Simulation summary

Compound & Space group & System & Theory & Remark & Result \\
\hline
Hf$_{4}$In$_{2}$CO & P$\bar{3}$m1, #164 & on the lattice of Ti4In2CO & DFT (PBEsol) & - & density of states N(E) averaged over approximately E$_{F}$ ± 0.2 eV 0.410 states/eV per atom \\
W2Ti2Si3Ge & Pm & - & r2SCAN meta-GGA & - & E$_{f}$ -0.20 eV atom⁻¹ \\
AgZrZn$_{2}$ & Amm2, #38 & - & DFT-LDA & - & E$_{f}$ -0.16 eV atom⁻¹ \\
YAgSSe & Cmm2, #35 & - & DFT (PBEsol) & - & K$_{0}$ 64 GPa \\
wurtzite BeSe & P63mc & - & GFN1-xTB (tight binding) & - & relative energy vs. the sphalerite-type polymorph 9.85 meV atom⁻¹ \\
Ac$_{4}$N$_{2}$S$_{3}$ & C2/m, #12 & - & HSE06 hybrid DFT & - & frequency of the lowest Γ-point optical mode (negative values denote imaginary frequencies) 62.46 cm⁻¹ \\
TaNiP & P-6m2 & - & r2SCAN meta-GGA & - & E$_{f}$ -0.74 eV atom⁻¹ \\
LaYCu2O2Te2 & P4mm & - & DFT (PBEsol) & without LO-TO splitting & highest phonon wavenumber at q = 0 (without LO–TO splitting) 443 cm⁻¹ \\
ordered Mg$_{0.5}$Zn$_{0.5}$CN$_{2}$ & R$\bar{3}$m, #166 & 1 + 1 superlattice & PET-OMAD-S (machine-learned potential) & - & polycrystalline shear modulus in the Voigt-Reuss-Hill approximation 23.80 GPa; modulus of elasticity (Hill average) 66.64 GPa; elastic stiffness coefficient c$_{11}$ 148.5 GPa; elastic stiffness coefficient c$_{12}$ 60.73 GPa; elastic stiffness coefficient c$_{13}$ 73.11 GPa; elastic stiffness coefficient c$_{33}$ 378.1 GPa \\
Cu$_{3}$In$_{4}$ & Cmmm, #65 & - & OFR2 & doubtful: it includes the strain energy of another functional's geometry & E$_{f}$ 0.06 eV atom⁻¹ \\
Cs$_{2}$KAt$_{3}$ & P$\bar{3}$m1, #164 & - & PET-MAD-S 1.6 (machine-learned potential) & doubtful: it relaxed to a cell whose proportions differ from the given one's by over 8%; without LO-TO splitting & highest phonon wavenumber at q = 0 (without LO–TO splitting) 111 cm⁻¹ \\
InGa2Sb3 & C222 & - & r2SCAN+rVV10+SOC & doubtful: it includes the strain energy of another functional's geometry & E$_{f}$ -0.19 eV atom⁻¹ \\
ThSe$_{2}$Cl$_{2}$ & C2/m, #12 & -3% biaxial strain in the (001) plane & MACE-MPA-0+D3(BJ) (machine-learned potential) & - & cell volume per atom 27.7 Å^3/atom \\
AlBN$_{2}$ & P$\bar{4}$m2, #115 & - & DFT (PBEsol) & - & cell volume per atom 8.0 Å^3/atom \\
ordered Sc$_{0.25}$Ga$_{0.25}$Al$_{0.5}$N & Pm, #6 & - & DFT-LDA & - & average electron effective mass 0.29 m0 \\
Zr3Sc3Ru2Rh4 & I4/mmm & - & WC & - & density of states N(E) averaged over approximately E$_{F}$ ± 0.4 eV 0.517 states/eV per atom \\